Computed values

Within DFT-r2SCAN, WSi₂ (C11b), (114)[11̄0] symmetric tilt GB, S on Si site (substituting for Si 1.9 Å from the boundary plane, one solute atom per 0.82 nm²) (remark: not checked against measurements) is found to have a segregation energy from a substitutional site in bulk WSi2 (negative if bound) of -1.09 eV.

S_Si substitutional defect at the coincidence-site interface of tetragonal-phase WSi₂(110) and Ti-terminated TiN(111) (one solute atom per 0.71 nm², matched at 4:9 surface cells, rotated by 0.2°, TiN strained by 1.2% and 0.4%) was studied in DFT-r2SCAN (remark: not checked against measurements; an idealized interface, with no sites tried inside the TiN), where its segregation energy from a substitutional site in bulk WSi2 (negative if bound) (most stable site) equals -1.59 eV.